r2SCAN gives Mg$_4$PdSn (C2/c) an ε′(633 nm) of -14 and an imaginary part of the dielectric function at 633 nm of 26.